First-principles data

monoclinic hafnia (space group P2_1/c), arsenic substituting for hafnium (AsHf), charge -2, spin 1/2, about C1 symmetry, nucleus: Hf with 7 O at 1.96 to 2.27 Å, 3.29 Å from the atom with the most spin
functional: HSE06 hybrid DFT
remark: this charge is never the stable one; the isotropic part lacks core polarization
¹⁷⁷Hf Fermi contact hyperfine interaction: 5.29 MHz
b(¹⁷⁷Hf) in A∥ = a + 2b: 0.89 MHz